hexagonal InGaO3 in P6_3/mmc / r2SCAN meta-GGA / shear modulus 83 GPa / modulus of elasticity in tension 218 GPa
NaLiZnBr4 in Pna21 / r2SCAN+rVV10 / shear modulus 3.9 GPa / modulus of elasticity in tension 10.7 GPa